Computed values

compound; space group; case; functional; remark; result
FeB-type hafnium monosilicide; No. 62; -; LDA; -; density of states within about 0.4 eV of the Fermi energy 0.275 states/eV per atom
Co3Ir; No. 187; ε_biax = -1% in the (0001) plane; GGA-PBEsol; -; calculated band-gap energy 0.0 eV
ordered Ta1.5Nb0.5O5; No. 6; ε_biax = +0.8% in the (001) plane; LDA; -; "largest Nb–ligand distance in the first coordination shell 2.176 angstrom; lattice strain perpendicular to the (001) planes -0.694 %"
BiSbTe3; -; ultrathin sheet, biaxial in-plane strain ε = +1.5%; PBE+D3; doubtful; ionization potential 4.4 eV
B4N3P; Cm; +0.75% biaxial strain in the (001) plane; GGA-PBEsol; -; static k value 9
InNbO6Sr2; No. 123; -; SCAN; -; calculated band-gap energy 0.4 eV
Cd4SSeTe2; No. 6; ε_biax = +3% in the (001) plane; PET-OMat-S (machine-learned potential); -; "strain-induced change in total energy 10.91 meV/atom; mean biaxial stress (tension positive) 1.798 GPa"
MnNi9Pt2; No. 123; -; GGA-PBE; -; "crystal density 11.27 g/cc; average nearest-neighbor distance 2.546 angstrom; length of lattice vector a 3.627 angstrom; lattice parameter c 10.91 angstrom; average nearest-neighbor distance at the 12-coordinate Mn site 2.540 angstrom"
CoAu2AgSn4; P2/m; -; LDA; -; "density of states within about 0.2 eV of the Fermi energy 0.575 states/eV per atom; maximum local spin moment 0.001 Bohr magnetons"
TaWSe4; P-6m2; +1.5% uniaxial strain along [11-20]; PBE+D3(BJ); -; "density of states within about 0.2 eV of the Fermi energy 0.418 states/eV per atom; strain-induced change in total energy 2.075 meV/atom; uniaxial stress (tension positive) 2.280 GPa"
Al2BiLaO6; No. 121; -; PW91; -; calculated band-gap energy 2.6 eV
AgIn; No. 74; -; PET-MAD-S 1.6 (machine-learned potential); doubtful: it relaxed to a cell whose proportions differ from the given one's by over 8%; volume 21 Å3/atom